{"formula": "VAsI", "sg": "P-6m2", "xc": "rev-vdW-DF2", "net spin moment [Bohr magnetons per atom]": 0.67}